Calculated properties

At the RPBE level, O2 adsorbed on TiN(111), with a full layer of F in the places of the next N (coverage 1.08 per nm², intact) (remark: an idealized termination; a bond of the surface opens) shows a shortest bond from adsorbate O to surface Ti of 2.05 Å.